Simulation summary

RuAl (ruthenium monoaluminide) in #221, nickel diffusing by the vacancy mechanism, substituting for Al, as a complex with a vacant Al site by optB86b-vdW on r²SCAN geometries (remark: not checked against measurements; a lower, disordered structure isn't counted; an upper bound; activation energies built on it missed their lab check) => barrier to long-range 3D migration 3.11 eV, peak energy of the highest impurity–vacancy exchange step, measured from the most strongly bound impurity–vacancy pair 1.57 eV